Calculated properties

r2SCAN gives monoclinic La2Bi4O9 (C2, No. 5) a theoretical least direct gap slope with log volume of 4.49 eV and a hydrostatic bulk modulus of 75.5 GPa. r2SCAN+U gives alpha-BaV2(P2O7)2 a theoretical least direct gap slope with log volume of -2.97 eV, a log moment slope with log volume of -0.06 and a hydrostatic bulk modulus of 58.3 GPa.